r2SCAN gives ScTiHf2Pd12 [I4/mmm] (-1.5% uniaxial strain along [100]) a calculated band gap E$_g$ of 0.00 eV.
r2SCAN predicts that tetragonal Al$_3$Co$_4$Nb [I4/mmm, tetragonal] (+2% biaxial strain in the (001) plane, other dimensions held) has a calculated band gap E$_g$ of 0.00 eV.
HSE06 gives tetragonal Hg$_8$S$_3$Se$_4$Te [P4/mmm, tetragonal] a calculated band gap E$_g$ of 0.00 eV.
LDA gives monoclinic C$_5$FeO$_5$ [C2/c, monoclinic] (at 0.5 GPa) a calculated band gap E$_g$ of 3.53 eV.
r2SCAN+D4 predicts that triclinic Zn$_2$SrK$_2$Se$_3$S [P1, triclinic] has a calculated band gap E$_g$ of 2.08 eV.
HSEsol gives tetragonal Ag$_4$CuAu$_4$ [I$\bar{4}$2m, tetragonal] a calculated band gap E$_g$ of 0.00 eV.
OFR2 gives cubic Pt$_7$Nb [Fm$\bar{3}$m, cubic] a calculated band gap E$_g$ of 0.00 eV.
PBE0 gives orthorhombic Sc$_2$S$_2$Se [Immm, orthorhombic] a calculated band gap E$_g$ of 2.83 eV.
In experiments on Mg2GeO4 (spinel, Fd-3m), the optical gap is 5.1 eV (film, spectroscopic ellipsometry). PBEsol predicts that tetragonal Mg$_2$GeO$_4$ [I$\bar{4}$2d, tetragonal] (-3% biaxial strain in the (001) plane) has a calculated band gap E$_g$ of 3.32 eV.
r2SCAN gives orthorhombic MnCoFe [Pnma, orthorhombic] (-1% uniaxial strain along [010]) a calculated band gap E$_g$ of 0.00 eV.
r2SCAN gives rhombohedral ZnCd$_4$S$_4$Se [R3m, rhombohedral] a calculated band gap E$_g$ of 1.55 eV.
HSE06+D3 gives CO$_2$-III [Cmce, orthorhombic] a calculated band gap E$_g$ of 8.34 eV.
AM05 predicts that BaHSeBr [P63mc] has a calculated band gap E$_g$ of 3.26 eV.
r2SCAN predicts that tetragonal SnCdPb$_2$Te$_4$ [P4/mmm, tetragonal] (P4mm order with 57% unlike pairs) has a calculated band gap E$_g$ of 0.00 eV.
PBEsol predicts that cubic AlCo$_2$Zr [Pm$\bar{3}$m, cubic] has a calculated band gap E$_g$ of 0.00 eV.
evGW0@PBEsol gives KAuS2O8 [P-1] a calculated band gap E$_g$ of 5.05 eV.
HSE06 gives trigonal BiSn$_2$Pd$_6$Ni$_3$ [P3m1, trigonal] a calculated band gap E$_g$ of 0.00 eV.
HSE06 gives hexagonal TiS [P$\bar{6}$m2, hexagonal] (at 16 GPa) a calculated band gap E$_g$ of 0.00 eV.
PBEsol gives trigonal TiZr$_2$CN$_2$ [P3m1, trigonal] a calculated band gap E$_g$ of 0.00 eV.
rMS-RPBEl predicts that cubic Ni$_4$MnSc [F$\bar{4}$3m, cubic] has a calculated band gap E$_g$ of 0.00 eV.
HSE06+D3 gives triclinic C$_{38}$H$_{52}$N$_2$S$_2$ [P$\bar{1}$, triclinic] a calculated band gap E$_g$ of 2.57 eV.
HSEsol gives tetragonal Ni$_3$Ir$_4$V [I4/mmm, tetragonal] a calculated band gap E$_g$ of 0.00 eV.
revTPSS gives orthorhombic Pb$_2$Au$_5$Ca [Immm, orthorhombic] a calculated band gap E$_g$ of 0.00 eV.
HSE06+D3(BJ) gives triclinic C$_{34}$H$_{26}$ [P$\bar{1}$, triclinic] (at 1.5 GPa) a calculated band gap E$_g$ of 2.17 eV.
r2SCAN+D3(BJ) gives monoclinic AgAuBr$_5$ [C2/m, monoclinic] (+1.6% biaxial strain in the (100) plane) a calculated band gap E$_g$ of 0.00 eV.
HSE06 predicts that cubic PbCdNaSb [F$\bar{4}$3m, cubic] has a calculated band gap E$_g$ of 0.00 eV.
PBEsol predicts that rhombohedral PbLa$_2$CaO$_6$ [R$\bar{3}$, rhombohedral] has a calculated band gap E$_g$ of 2.52 eV.
HSE06 predicts that tetragonal AlCo$_2$Ta$_2$Sb [I$\bar{4}$2d, tetragonal] has a calculated band gap E$_g$ of 1.36 eV.
MS2 predicts that a freestanding sheet of GeSeTe has a calculated band gap E$_g$ of 0.00 eV.
HSE06 gives Li4Nb4SO7 [Cm] (+2.25% biaxial strain in the (001) plane, other dimensions held) a calculated band gap E$_g$ of 2.03 eV.
HSE06 predicts that tetragonal Hg$_4$BeSe$_5$ [I$\bar{4}$, tetragonal] (+1.6% biaxial strain in the (100) plane, other dimensions held) has a calculated band gap E$_g$ of 0.48 eV.
rVV10 predicts that monoclinic C$_{28}$H$_{20}$N$_2$O$_2$S$_2$ [P2$_1$/c, monoclinic] (at 1 GPa) has a calculated band gap E$_g$ of 1.09 eV.